Simulation summary

Crystal & Case & Functional & Remark & ε$_{vert}$(+1→+2) − E$_{VBM}$(a-In$_2$O$_3$) [eV] & E(q = +2, geometry of q = +1) − E(q = +2, relaxed geometry) [eV] & ΔQ = (Σ m$_i$ ΔR_i²)^½ between charge states +2 and +1 [amu^½ Å] \\
\hline
oxygen vacancy (V_O) close to the interface between amorphous HfO$_2$ and amorphous In$_2$O$_3$ & 0.5 Å into the amorphous In2O3 from interface 2, at a site bonded to 1 Hf + 2 In & HSE06 hybrid DFT & one site in one model; one charge is only metastable; a nearby site is lower; a lower state of another sort isn't counted; not converged with the cell's size; a lower structure may be missing; this method missed its lab check; includes rebonding & 1.23 & 2.02 & 24.5 \\